Computed values

Formula; Symmetry; Theory; Result
CuCdAs; #186; DFT-r2SCAN; density of states within about 0.2 eV of the Fermi energy 0.090 states/eV per atom
Ba2LuBiO6; Fm-3m; DFT-r2SCAN; formation energy from the elements -2.68 eV per atom